Computed values

1. wurtzite aluminium nitride (P6_3mc), aluminum-site arsenic (AsAl), net charge +2 e: r²SCAN (remark: such values missed their lab check, which had only other elements) Al 2p core-electron binding energy shift ΔCEBE referenced to defect-free bulk (initial-state model, mean of 10 atoms at a distance of 3.1 Å from the defect centre) 1.12 eV, Al 2p core-electron binding energy shift ΔCEBE referenced to defect-free bulk (initial-state model, mean of 2 atoms at a distance of 3.2 Å from the defect centre) 1.15 eV
2. interstitial Li in amorphous SiO2, q = +1, mean over supercells: r2SCAN+rVV10 on r2SCAN geometries (remark: the same calculation in r2SCAN missed its lab check; a learned potential made the glass) diffusion barrier for 10 Å of travel starting at the global-minimum site 0.58 eV